With r2SCAN, we obtain for the point defect Ag_{i} in LuMo(PO4)3 (R3c) an Ag binding energy (one added atom) of -0.09 eV, a volume change on inserting one Ag atom of -12.9 Å^3 and a change in total magnetization of the cell upon insertion of one Ag atom of 1 μB.
With r2SCAN+rVV10, we obtain for the point defect Ag_{i} in Hg3Te2Se (C2) (remark: may include the filling of a band) an Ag binding energy (one added atom) of -0.97 eV.